DFT results

C-type yttria, complex of substitutional aluminum on the yttrium site and substitutional zirconium on the yttrium site, charge 0, spin 1/2, on the Y site with 6 O at a mean 2.28 Å and the Y site with 6 O at a mean 2.28 Å, about C1 symmetry, nucleus: Y with 6 O at 2.24 to 2.42 Å, with the most spin | HSE06 (remark: hardly checked against measurements for such a metal; the orbital term is left out, and may be large; the isotropic part lacks core polarization) | isotropic ⁸⁹Y hyperfine coupling a -50.1 MHz | axial ⁸⁹Y hyperfine coupling b (A∥ = a + 2b) -4.33 MHz